Simulation summary

| Formula | Symmetry | Case | Theory | Energy of substitution [eV] |
|---|---|---|---|---|
| trigonal platinum ditelluride | #164 | Na(Pt) center, on 1 of 9 sublattice sites | PET-OMat-S (machine-learned potential) | 1.3 |